First-principles data

At the PBEsol level, LiFe2Rh3O8 (P4_332, no. 212) (temperature: 300, grain: 50) shows a four-phonon scattering fraction for heat-carrying phonons at room temperature (BTE, PBEsol) of 5.2 % and a MFP above which phonons contribute half of κ_L at room temperature from the Boltzmann transport equation with PBEsol of 194.4 nm.